Computed values

Compound, Symmetry, System, Functional, Remark, Result
AuCu2NiSn2(100) slab, C2/m, d_slab = 19.5 Å, HSE03, -, density of states within about 0.2 eV of the Fermi level 0.320 states/eV per atom
kesterite CZTS, -, "Si atom occupying a Sn lattice site, x_Si = 12.5%", HSE06, -, calculated widest gap near the Fermi level 1.544 eV; calculated gap between filled and empty levels 1.544 eV
ordered WSe0.5Te1.5, P2/m, "2D slab, layer count 1", r2SCAN+rVV10, -, hole mass (harmonic mean over directions) 0.425 m_e
AgCdCuGeSe4, I-4, "Au atom occupying an Ag lattice site, 1 out of 4", PBEsol, -, substitution energy 0.42 eV
Ca3Hf2N6Ta, C2/m, "Sn atom occupying a Hf lattice site, 1 out of 6", r2SCAN+SOC, doubtful: it includes the strain energy of another functional's geometry, substitution energy 5.58 eV
ordered Ca3Sn0.5Si0.5O, I4/mmm, -, BLYP, -, calculated band gap 0.00 eV
BaGe2Ni3, P6_3/mmc, "Ga atom occupying a Ge lattice site, 1 out of 12", r²SCAN, -, density of states within about 0.4 eV of the Fermi level 0.606 states/eV per atom
PdAgO2, P2/m, -, r²SCAN, -, shortest distance between two atoms 2.011 Å